First-principles data

PBE run on dhcp Al, neutral aluminum self-interstitial, 48-atom cell (remark: doubtful) finished: electronic density of states near the Fermi level (within about 0.4 eV) = 0.442 states/eV per atom